Ir2ZnZr (Fm-3m); GGA-PBEsol; volume: 15 Å³/atom